Calculations on ZrSnSi2Se6 in P312 with r2SCAN+rVV10 yield a shear modulus of 15 GPa and a Young's modulus of 37 GPa.

Calculations on Si₃H₄ in I4̄2d with HSE06 yield a calculated band gap of 4.2 eV.

Calculations on Cs4Pr2Se3S4 in P2 (gap: HSE06, wavelength: 589, thickness: 500) with r2SCAN with independent particles and HSE06's gap, at long wavelengths yield a long-wave refractive index by independent particles of 2.21 and a long-wave birefringence by independent particles of 0.337.

With G0W0 with spin-orbit coupling, we obtain for ZnAlSbTe in R3m a calculated band gap of 2.1 eV.

With r2SCAN, we obtain for A15 Nb₃Ga a density of 8.41 g/cm³, an energy above competing phases of 45 meV/atom, a cohesive energy of 5.75 eV/atom and a states at Fermi level of 1.54 per eV per atom.

Calculations on ReAlSi in I4mm with HSE06 yield a complexity factor of the holes in HSE06 of 2.2, a hole mass in HSE06, in the lightest direction of 0.23 mₑ, a hole mass in HSE06, in the heaviest direction of 5.97 mₑ, a least vertical distance from the holes' band to the next, near its edge, in HSE06 of 1.15 eV, an assured complexity factor of the holes in HSE06 of 2.2 and an assured density-of-states mass of the holes in HSE06 of 0.58 mₑ.

Calculations on Pt₂TiO₆ in P4₂/mnm with r2SCAN+U, quasi-harmonic to first order yield a mean Grüneisen parameter at 300 K by r2SCAN+U of 0.89, a thermal pressure coefficient at 300 K by r2SCAN+U of 2.43 MPa/K, a thermal expansion along a at 300 K by r2SCAN+U of 3.8 10⁻⁶/K, a thermal expansion along b at 300 K by r2SCAN+U of 3.8 10⁻⁶/K and a thermal expansion along c at 300 K by r2SCAN+U of 2.2 10⁻⁶/K.